DFT results

Task: estimate the PBE result for hexagonal Sb5Sm3V (space group P63/mcm).
Answer: V/N 26 A^3/atom

Q: What does LAK give for Mg3ZnO4 (space group P-43m) (-1.5% biaxial strain in the (001) plane)?
A: The theoretical Eg is 3.4 eV.